Calculated properties

According to MACE-MPA-0 (machine-learned potential), In3 Sb2 Se6 Y1 in Cm has a bulk modulus of 27 GPa.
According to HSE06, Ag1 Ba2 Cu1 N1 in P4/mmm has a bulk modulus of 48 GPa.
According to PBEsol+D3, Mg4SeO3 in Pm-3m has a bulk modulus of 109 GPa.
According to GGA-PBEsol, RhPtCu4 in P4/mmm has a bulk modulus of 203 GPa.
At the r²SCAN level, Al2 As3 B1 in I-4m2 shows a bulk modulus of 89 GPa.
According to GGA-PBEsol, Nb2Mo4IrAl in Pm has a bulk modulus of 245 GPa.
At the GGA-PBEsol level, Br2 Cu1 Li4 N1 in Immm shows a bulk modulus of 37 GPa.
According to PET-OMat-S (machine-learned potential), Ga4Al2N3As3 in P-4m2 has a bulk modulus of 95 GPa.
At the GGA-PBEsol level, half-Heusler NbCoSn shows a bulk modulus of 173 GPa.
At the GGA-PBEsol level, Ba2RuRhGe2 in P-4m2 shows a bulk modulus of 30 GPa.
At the GGA-PBEsol level, H1 Lu1 O1 Se1 in P21/m shows a bulk modulus of 71 GPa.
According to MACE-MPA-0 (machine-learned potential), Ga1 Ir1 Sr1 Ti1 in F-43m has a bulk modulus of 117 GPa.
According to vdW-DF2, Au1 I1 O2 Sr2 in R-3m has a bulk modulus of 44 GPa.
According to N12, Hg2 Se1 Te3 Zn2 in Pmm2 has a bulk modulus of 44 GPa.
At the MACE-MPA-0 (machine-learned potential) level, Sn1 Zr2 in I4/mmm shows a bulk modulus of 114 GPa.
According to HSE06, Mo2 Ta1 in Fd-3m has a bulk modulus of 258 GPa.
According to SevenNet-0 (machine-learned potential), Mo1 Rh1 Ru5 W1 in Amm2 has a bulk modulus of 305 GPa.
According to GGA-PBEsol, Br1 I2 Sc1 in P21/m has a bulk modulus of 9 GPa.
According to GGA-PBEsol, Ag1 Ir1 Sc2 in P4/mmm has a bulk modulus of 135 GPa.
According to EAM (force field), Cu1 Pt2 W1 in P4/mmm has a bulk modulus of 188 GPa.
According to EAM (force field), A15 Ta3Pt has a bulk modulus of 177 GPa.
At the GGA-PBEsol level, Au2 In1 Sb1 in Pmmm shows a bulk modulus of 87 GPa.
At the r²SCAN level, Cu2 Ge1 Sn1 Y2 in P-6m2 shows a bulk modulus of 87 GPa.
At the r²SCAN level, Ba2 H7 Tc1 in Cm shows a bulk modulus of 38 GPa.